Calculated properties

Crystal & Symmetry & System & Theory & Result & experiment \\
\hline
CuBeAlTe$_{3}$ & I-42d & - & r2SCAN & formation energy per atom -0.4 eV per atom & - \\
Na$_{2}$AgSb & R3m & - & r²SCAN+rVV10 & crystal density 4.76 g/cm3; formation energy ΔE$_{cp}$ relative to the most competing phases 49 meV atom⁻¹; energy of cohesion 2.43 eV per atom & - \\
W$_{3}$Be$_{2}$B$_{2}$ & Immm & - & PBEsol with the coupling to phonons & Sommerfeld coefficient 6.51 mJ/(mol K²) & - \\
KNaPb$_{2}$O$_{3}$ & P222$_{1}$ & - & r2SCAN & magnetic moment 0.0 μB per atom & - \\
SrCaSi & Pnma & gap: HSE06, wavelength: 589, thickness: 500 & r²SCAN with independent particles and HSE06's gap, where absorption reaches 1 per μm & photon energy at α = 1 × 10⁴ cm⁻¹ 0.88 eV & - \\
MgIn$_{3}$ & Pm-3m & - & r2SCAN & mean atomic volume 24 Å³/atom & - \\
Lu$_{4}$Pt$_{3}$Si & Pmn2$_{1}$ & - & r2SCAN & formation energy per atom -1.2 eV per atom & - \\
LiMgPtIn & F-43m & - & r2SCAN & crystal density 8.45 g/cm3; formation energy ΔE$_{cp}$ relative to the most competing phases -45 meV atom⁻¹; energy of cohesion 3.54 eV per atom; N(E$_{F}$) 0.30 per eV per atom & - \\
Ru$_{2}$B$_{3}$ & P6$_{3}$/mmc & - & r2SCAN & crystal density 8.34 g/cm3; formation energy ΔE$_{cp}$ relative to the most competing phases -27 meV atom⁻¹; energy of cohesion 6.59 eV per atom; N(E$_{F}$) 0.19 per eV per atom & density = 8.32 g/cm³ (hexagonal, theoretical density from lattice) \\
Sb$_{4}$Te$_{3}$ & R-3m & - & r²SCAN+rVV10 & formation energy per atom -0.1 eV per atom & - \\
BaSn$_{2}$S$_{5}$ & Fd-3m & - & r²SCAN+rVV10 & theoretical Kane parameter E$_{p}$ for the transition across the lowest direct bandgap 0.00 eV & - \\
LiNbNi$_{2}$Bi$_{2}$ & I-42d & - & r²SCAN+rVV10 & theoretical min. direct gap 0.76 eV & - \\